First-principles data

We ran r²SCAN + SOC on Ti4CrCo3 (P4/mmm) and found that its magnetic polarization J (spin only) is 0.11 T.
When Zr2FeCu (P4/mmm) is calculated with r2SCAN, the volume is 17.0 Å³ per atom.
When C8H24Cl2N2O (C2/c) is calculated with r²SCAN+rVV10 shifted to the HSE06 gap, the RI (long-wavelength limit) is 1.59, the high-frequency dielectric constant is 2.53, the real refractive index (589 nm) is 1.60, the double refraction at long wavelengths is 0.027, the birefringence Δn at 589 nm is 0.028 and the Abbe number is 61.
We ran r²SCAN+U+rVV10 on Li2PbMoCl8 (P-1) and found that its Mo spin moment magnitude (with SOC) is 1.44 μ_B.
When Pd2PtP (Pnma) is calculated with r2SCAN, the ε_1 at 633 nm is -4.0 and the ε″(633 nm) is 19.
When Tl3Pr2DyTe6 (C2/m) is calculated with r²SCAN+rVV10, the electron density-of-states effective mass is 2.2 m_e, the N_c at 300 K is 8.3e+19 cm^-3, the E_CB2 − E_CB1 is 0.15 eV, the hole effective mass is 0.23 m_e, the hole density-of-states effective mass is 0.22 m_e and the hole effective density of states (Nv) at 300 K is 2.5e+18 cm^-3.
When LiHSeO3 (P212121) is calculated with r2SCAN, the electron effective mass m* is 2.20 m_e.
When Ba2Mg15Zn2 (R-3m) is calculated with r2SCAN, the bulk modulus B_0 is 33 GPa.
When Y2InPb3 (Cmmm) is calculated with r2SCAN, the abs. cross section per particle volume (small sphere in water, 400–700 nm) is 14 μm²/μm³ and the abs. cross section per particle volume (small sphere in water, 700–1350 nm) is 4.2 μm²/μm³.
We ran r²SCAN+U on CrW2O6 (P3) and found that its Cr spin moment magnitude (with SOC) is 2.49 μ_B and its net spin moment with SOC is 5.93 μB per formula unit.
When Sc5Ni (C2/m) is calculated with r2SCAN, the Bader volume averaged over Sc sites is 19.4 Å3 and the Bader volume averaged over Ni sites is 29.7 Å3.
When Ba3CaS4 (P4/mmm) is calculated with r²SCAN+rVV10, the Bader volume averaged over Ba sites is 26.9 Å3, the Bader volume averaged over Ca sites is 15.5 Å3 and the Bader volume averaged over S sites is 37.0 Å3.
We ran r2SCAN on Ba8PdPt4 (Cm) and found that its per-atom electron population of the occupied Ba(5p) states is 6.0, its occupied Ba 5p band center relative to the Fermi level is -14.12 eV, its per-atom electron population of the occupied Pd(4d) states is 9.7, its occupied Pd 4d band center relative to the Fermi level is -2.46 eV, its per-atom electron population of the occupied Pt(5d) states is 9.5 and its occupied Pt 5d band center relative to the Fermi level is -2.86 eV.
We ran r2SCAN on ScMgGe2 (P4/mmm) and found that its EFG tensor eigenvalue V_zz for Sc is -0.57 ×10²¹ V/m², its asymmetry parameter of the electric field gradient at Sc is 0.00, its abs(C_Q) for Sc is 3.04 MHz, its highest Sc NQR frequency is 0.652 MHz, its EFG tensor eigenvalue V_zz for Mg is 0.55 ×10²¹ V/m² and its asymmetry parameter of the electric field gradient at Mg is 0.00.
When Tl3Mg2UTe6 (C2/m) is calculated with r²SCAN+rVV10, the per-atom electron population of the occupied Tl(6s) states is 1.9, the occupied Tl 6s band centre relative to the VBM is -4.63 eV, the per-atom electron population of the occupied Tl(6p) states is 1.1, the per-atom electron population of the occupied U(6d) states is 2.6, the per-atom electron population of the occupied U(5f) states is 2.9 and the occupied U 5f band centre relative to the VBM is -0.74 eV.
When Na3Ce2MnS6 (C2/m) is calculated with r2SCAN, the intraband plasma frequency is 0.17 eV, the RMS Fermi velocity is 0.15 ×10⁵ m/s, the bulk resistivity × electron mean free path is 251 ×10⁻¹⁶ Ω m², the lowest plasma frequency ω_p is 0.05 eV, the largest principal plasma frequency is 0.21 eV and the ρ × λ (best axis) is 170 ×10⁻¹⁶ Ω m².
We ran r2SCAN on ZrTiZnAl (P4mm) and found that its spectral width of the indefinite-permittivity range is 0.00 eV and its mean interband ε″ (800–2500 nm) is 40.
When YGaSi (Imma) is calculated with r2SCAN, the volume is 19.7 Å³ per atom.
We ran r2SCAN on LaY3Cu4 (P4/mmm) and found that its Bader volume averaged over La sites is 23.3 Å3, its Bader volume averaged over Y sites is 17.0 Å3 and its Bader volume averaged over Cu sites is 24.7 Å3.
When Bi6WO12 (R-3) is calculated with r2SCAN, the electron density-of-states effective mass is 2.8 m_e, the N_c at 300 K is 1.2e+20 cm^-3, the E_CB2 − E_CB1 is 0.17 eV, the hole effective mass is 1.2 m_e, the hole density-of-states effective mass is 2.4 m_e and the hole effective density of states (Nv) at 300 K is 9.3e+19 cm^-3.
We ran r²SCAN+U on rutile CuF2 (P4_2/mnm) and found that its EFG tensor eigenvalue V_zz for Cu is 26.5 ×10²¹ V/m², its asymmetry parameter of the electric field gradient at Cu is 0.23, its abs(C_Q) for Cu is 141 MHz, its highest Cu NQR frequency is 71.0 MHz, its EFG tensor eigenvalue V_zz for F is -9.57 ×10²¹ V/m² and its asymmetry parameter of the electric field gradient at F is 0.94.
When Sr6FeTi3O14 (P4mm) is calculated with r²SCAN+U, the Sr 4d PDOS at E_F (states/eV/Sr atom) is 0.002, the Fe 3d PDOS at E_F (states/eV/Fe atom) is 0.14, the Ti 3d PDOS at E_F (states/eV/Ti atom) is 0.002 and the O 2p PDOS at E_F (states/eV/O atom) is 0.035.
We ran r²SCAN+rVV10 on BiCdO2Cl (P2_1/m) and found that its per-atom electron population of the occupied O(2p) states is 5.1, its occupied O 2p band centre relative to the VBM is -2.08 eV, its per-atom electron population of the occupied Cl(3p) states is 5.6 and its occupied Cl 3p band centre relative to the VBM is -2.01 eV.
When hexagonal HfRuP is calculated with r2SCAN, the per-atom electron population of the occupied Hf(5d) states is 3.1, the occupied Hf 5d band center relative to the Fermi level is -3.46 eV, the per-atom electron population of the occupied Ru(4d) states is 7.3, the occupied Ru 4d band center relative to the Fermi level is -3.01 eV, the per-atom electron population of the occupied P(3p) states is 3.6 and the occupied P 3p band center relative to the Fermi level is -5.35 eV.